Computed values

AsN$_3$Th$_3$ [R3m], neutral $\mathrm{V_{N}}$ by r2SCAN => M$_{tot}$(with vacancy) − M$_{tot}$(pristine) 0.00 μB
AsSb$_3$Te$_6$ [P2$_1$/m] by r2SCAN+D4 => vacuum level offset ΔE$_{vac}$ between the two sides of an isolated layer 0.00 eV
monoclinic calcium gallate, $\mathrm{Pd_{Ga}}$ by r2SCAN, against HSE06's band edges => donor depth below E$_c$ 2.86 eV, acceptor level position above E$_v$ 3.40 eV, depth of the defect's deepest level from the nearer band edge 2.02 eV
intermetallic ScZr$_3$ [P6$_3$/mmc] by r2SCAN+rVV10 => mass density 5.67 g/cm³, ΔE vs. competing phases 9 meV/atom, atomization energy per atom 5.55 eV/atom, density of states at the Fermi energy 0.70 per eV per atom